Computed values

Within HSE06 ΔSCF on r²SCAN+rVV10 geometries, a surface Zn atom (bonded to 3 O, and to F of the adsorbate; 1.7 Å below the adsorbate-free surface's top heavy atom) beside intact adsorbed SiF4 on clean amorphous InGaZnO₄ surface (adsorption density 0.86 nm⁻²) (remark: its lab check passed, but had no case like this; one small patch, and a learned potential made the glass; its calibration, in a metal, may not carry over) is found to have a core-level Zn 2p3/2 binding energy (from the vacuum level of the adsorbate-free surface, calibrated to one measured line) of 1028.19 eV.